- (001) Sn₆Fe₄Mg surface [I-42m, tetragonal], t_film = 9.5 Å: PBEsol electron work function 4.49 eV